DFT results

At the r2SCAN+rVV10 level, hexagonal MgTe(10-12) in P6_422 shows an E_surf of 0.29 J/m2.

At the DFT (r2SCAN) level, rhombohedral SnBi2S4 in R-3m shows a ΔHf of -0.40 eV per atom.

At the r2SCAN+D4 level, stibioclaudetite (SbAsO3) in P2_1/c shows a lowest zone-center optical phonon frequency of 36 cm-1, a maximum phonon frequency ω_max at Γ (with NAC) of 814 cm-1 and a smallest eigenvalue of the total (electronic + ionic) static dielectric tensor of 7.12.

According to hybrid DFT (HSE06), Nb3O7F in Cm has a net magnetization of 0.00 μB/atom.

According to DFT (r2SCAN), NbMo2Al in P4122 has a calculated band-gap energy of 0.00 eV.

At the r2SCAN+U level, monoclinic NiTl2GeO6 in P2_1/c shows a vertical energy gap from the conduction band edge to the next band up of 2.40 eV, a closest approach in energy of the top valence band to the next lower band around the VBM of 0.00 eV, a minimum eigenvalue of the hole effective-mass tensor of 1.76 mₑ, an effective hole mass mh* along the direction of largest mass of 15.99 mₑ, an absolute VBM offset between spin channels of 0.00 eV and an energy separation between the highest and second-highest valence bands at the VBM k-point of 0.04 eV.

At the DFT (r2SCAN) level, cubic Hf2CN in Fd-3m shows a crystal density of 13.21 g/cm³, an energy above the lowest-energy combination of other phases of 8 meV per atom, an E_coh of 7.90 eV per atom and a D(EF) of 0.22 per eV per atom.

According to r2SCAN+U, Bi2Ti4O11 in C2/c has a shear elastic modulus of 68 GPa and a tensile modulus of 173 GPa.

At the DFT (r2SCAN) level, hexagonal CoMnSi shows a crystal density of 6.77 g/cm³, an energy above the lowest-energy combination of other phases of 90 meV per atom, an E_coh of 4.58 eV per atom and a D(EF) of 0.41 per eV per atom.

At the DFT (r2SCAN) level, orthorhombic TaB(0 0 1) in Cmcm shows an E_surf of 3.61 J/m2.

According to r2SCAN+rVV10, orthorhombic AgGeSbO5 in Pna2_1 (temperature: 300) has a four-phonon scattering fraction for heat-carrying modes at 300 K from the Boltzmann transport equation with r2SCAN of 20.2 % and a κ-weighted median phonon MFP (r2SCAN, BTE, 300 K) of 1.3 nm.

At the r2SCAN+U level, Cu5Co4AlO10 in R-3m shows a shear elastic modulus of 76 GPa and a tensile modulus of 202 GPa.

According to spin-polarised G0W0 from r2SCAN, CaCuO2 in P4/mmm (start: r²SCAN) has an energy of the lowest unoccupied d state above the CBM (G0W0 from r2SCAN) of 0.00 eV.

At the r2SCAN, with independent particles level, Hf4C3Br2 in P-3m1 (gap: HSE06, wavelength: 193, period: 100, width: 30, height: 150) shows an index of refraction of the film at 193 nm of 2.21 and an extinction coefficient k of the film at 193 nm of 1.37.

According to the tool for HSE06 with many-body dispersion, trigonal Nb3As2Te2 in P-3m1 (scheme: MBD-FI, parts: layers) has a HSE06 exfoliation energy without dispersion correction of -2.2 meV/Å².

According to DFT (r2SCAN), orthorhombic Ga3ZnGeP5 in C222_1 has a calculated band-gap energy of 1.57 eV.

At the AMSET (on r2SCAN's bands) level, monoclinic Sb4Se3S3 in P2_1/m shows an electron mobility in the photodiode of 31.7 cm2/V·s and a μp in the photodiode of 10.3 cm2/V·s.

According to linear response in r2SCAN, orthorhombic MoScBC in Cmcm has an electron-phonon coupling constant λ (r2SCAN) of 0.28.

According to r2SCAN+U, monoclinic ULi3F6 in C2/m has a cell volume per atom of 10.7 Å³/atom.

According to Meep, on r2SCAN with the gap of HSE06, rhombohedral ZnCdS2 in R3m has an extinction ratio of the wire-grid polariser at a wavelength of 193 nm of 35.4 dB and a wire-grid transmission for the passed polarisation at 193 nm of 16 %.

According to Boltzmann equation in r2SCAN, with Mo's mass set to 40, trigonal Mo3Al4Mn2BeMgO16 in P3m1 (temperature: 300, mass of: Mo, mass: 40.0) (remark: without scattering by spins) has a κl,avg (300 K, BTE, r2SCAN, mass of one element modified) of 11.94 W/m-K, a maximum directional κL at 300 K from the r2SCAN phonon Boltzmann transport equation with one element's mass modified of 13.19 W/m-K, a lattice thermal conductivity along the least conductive direction at 300 K (BTE, r2SCAN, one element's atomic mass modified) of 9.43 W/m-K, a ratio of κph along the most conductive direction to that along the least conductive at 300 K with one element assigned a different mass (Boltzmann transport, r²SCAN meta-GGA) of 1.40, an isotopically pure average lattice thermal conductivity at 300 K (r2SCAN, BTE, one element's mass changed) of 12.00 W/m-K and an a-axis lattice thermal conductivity κ_lat at 300 K with mass substitution on one element (r2SCAN, phonon BTE) of 13.19 W/m-K.

At the r2SCAN+U level, Lu2Ni2O7 in Fd-3m (temperature: 300, grain: 50) shows a phonon thermal conductivity in the c direction at 300 K from the BTE with r2SCAN+U force constants of 8.64 W/m-K and a proportion of r2SCAN+U κ_lat remaining with grain-boundary scattering in 50 nm grains at 300 K of 45 %.

When Mg3Sb2 (P-3m1) is measured, the band gap is 0.82 eV (0 K). According to hybrid DFT (HSE06), tetragonal Mg3Sb2 in I-42d has a calculated band-gap energy of 1.69 eV.

At the DFT (r2SCAN) level, orthorhombic NiMgB4 in Cmmm shows a cell volume per atom of 8.6 Å³/atom.